Crystal, Symmetry, Theory, Result
monoclinic PdCo2Ni intermetallic, P21/m, vdW-DF, mean density of states in a window of roughly ±0.2 eV centred on EF 0.952 states/eV per atom; near-EF spin polarization -70.02 %; largest atomic spin magnetic moment 1.722 μ_B
monoclinic Pt3PdSi4 (platinum palladium silicide), Pm, r2SCAN+rVV10, mean density of states in a window of roughly ±0.2 eV centred on EF 0.228 states/eV per atom